Computed values

We ran r2SCAN+rVV10 on Pm-3m LaZn(110) on Fm-3m CaF2(110) (remark: this method failed a lab check: work of separation) and found that its work of separation is 1.16 J/m².

When Pnma GeSe(001) on P-3m1 CaMg2As2(0001) is calculated with r2SCAN+rVV10 with HSE06 band edges, the valence offset (film less substrate) is 0.0185 eV and the conduction offset (film less substrate) is -0.492 eV.

We ran HSE06+SOC on the In0.1875Al0.3125Ga0.5As0.75P0.25–InAs0.1875P0.8125 heterointerface, strained to InP (001) and found that its electron barrier from the first layer into the second is -0.367 eV, its hole barrier from the first layer into the second is 0.229 eV, its calculated first layer's gap is 1.30 eV and its calculated second layer's gap is 1.17 eV.

When lithium oxide (111) on a boron suboxide (0001) substrate is calculated with r2SCAN+rVV10 with HSE06 band edges, the valence offset (film less substrate) is 1.29 eV and the conduction offset (film less substrate) is 5.15 eV.

When LaSi on AlGaAs2(110) is calculated with r2SCAN with HSE06 band edges (remark: this method failed a lab check: a barrier's change between two contacts on one III–V crystal; this method failed a lab check: a barrier's change between two nitrides or other such compounds on Si or Ge), the electron barrier is 1.09 eV and the hole barrier is 0.654 eV.

When niobium (110) on a MgAs4 (100) substrate is calculated with r2SCAN+rVV10 (remark: this method failed a lab check: work of separation), the work of separation is 2.86 J/m².

We ran r2SCAN+rVV10 with HSE06 band edges on cobalt aluminate (110) on a CdZnTe2 (100) [zincblende (110)] substrate and found that its valence offset (film less substrate) is -1.79 eV and its conduction offset (film less substrate) is 1.77 eV.

We ran r2SCAN+rVV10 with HSE06 band edges on magnesium tetraboride (001) on a Bi2TeO6 (110) substrate and found that its valence offset (film less substrate) is 3.06 eV and its conduction offset (film less substrate) is 0.767 eV.

We ran r2SCAN+rVV10 with HSE06 band edges on germanium nitride (10-10) on an AlInP2 (100) [zincblende (110)] substrate and found that its valence offset (film less substrate) is -1.42 eV and its conduction offset (film less substrate) is 0.219 eV.

We ran r2SCAN+rVV10 with HSE06 band edges on Fm-3m RbI(110) on Ia-3 Y2O3(110) and found that its valence offset (film less substrate) is 0.193 eV and its conduction offset (film less substrate) is -0.880 eV.

We ran r2SCAN+rVV10 with HSE06 band edges on monolayer platinum diselenide stacked on monolayer antimonene (remark: this method failed a lab check: barrier for holes) and found that its hole barrier from the lower sheet into the upper is 0.855 eV.

We ran r2SCAN+rVV10 on tin (110) on an yttrium fluorosulfide (10-10) substrate, fit 3 and found that its shortest distance across is 2.76 Å and its interface dipole is 0.0509 eV.